Computed values

Compound & System & Theory & Remark & BE(C 1s) relative to E_vac of the surface prior to adsorption (single-line experimental calibration) [eV] \\
\hline
α-cristobalite SiO2(101) slab with single (Q3) silanols at a coverage of 4.9 nm⁻² & C atom (in C12H33N4Ti; bonded to 3 H and N; one of 4 alike) of reacted Ti(NEtMe)4 (turned into C12H33N4Ti (with H from the slab, on O)), coverage 0.61 × 10¹⁴ cm⁻² & PBEsol ΔSCF on r2SCAN+rVV10 geometries & its lab check passed, but had no case like this; other products may be lower & 290.71 \\